Tm6RhCo in Pmc2_1, no. 26 / GGA-PBE / lattice constant a: 9.216 Å / lattice parameter b: 6.207 Å / cell length c: 6.990 Å
Ru7Ni3 in Amm2, no. 38, +1.6% (100) biaxial strain / GGA-PBE / lattice constant a: 4.209 Å / lattice parameter b: 2.733 Å / cell length c: 23.11 Å / density ρ: 11.04 g/cm³ / average nearest-neighbour interatomic distance: 2.604 Å / min. Ni–1NN distance: 2.559 Å
TaNbMoP3 in Amm2, no. 38, -1% strain applied along the [100] axis / r²SCAN / lattice constant a: 6.465 Å / lattice parameter b: 3.305 Å / cell length c: 17.23 Å / density ρ: 8.346 g/cm³ / average nearest-neighbour interatomic distance: 2.487 Å / min. Nb–1NN distance: 2.514 Å
WCrRuB2 in Pnnm, no. 58 / GGA-PBE / lattice constant a: 7.370 Å / lattice parameter b: 9.454 Å / cell length c: 2.986 Å
β-HGaO2 in Pmn21, +1% biaxial strain in the (001) plane / r²SCAN / lattice constant a: 2.988 Å / lattice parameter b: 4.390 Å / cell length c: 4.874 Å / density ρ: 5.338 g/cm³ / average nearest-neighbour interatomic distance: 1.390 Å / min. Ga–1NN distance: 1.938 Å; vs expt.: unstrained HGaO2 (orthorhombic, Pnma): density = 5.23 g/cm³ (298 K)
La4N2O3 in P-6m2, no. 187 / GGA-PBE / lattice constant a: 7.323 Å / cell length c: 3.565 Å / density ρ: 6.335 g/cm³ / average nearest-neighbour interatomic distance: 2.451 Å / min. N–1NN distance: 2.707 Å / largest N–ligand distance in the first coordination shell: 2.825 Å
In2GaAlSb4 in P-4m2, no. 115 / r²SCAN / lattice constant a: 4.492 Å / cell length c: 12.72 Å / density ρ: 5.261 g/cm³ / average nearest-neighbour interatomic distance: 2.722 Å / min. Ga–1NN distance: 2.689 Å / largest Ga–ligand distance in the first coordination shell: 2.689 Å
γ-lithium orthovanadate / r²SCAN / lattice constant a: 10.81 Å / lattice parameter b: 6.300 Å / cell length c: 5.045 Å / density ρ: 2.625 g/cm³ / average nearest-neighbour interatomic distance: 1.799 Å / min. O–1NN distance: 1.713 Å